Simulation summary

## LiBa8Cu3(AsO4)7(SO4) (P1)
r²SCAN+U results
remark: the magnetic order is undecided
net magnetic moment: 0.02 μB per atom

## LaReOsSi2 (I-4m2)
r2SCAN meta-GGA results
density: 10.43 g/cm³
energy above competing phases: 86 meV/atom
cohesive energy: 6.37 eV/atom
states at Fermi level: 0.79 per eV per atom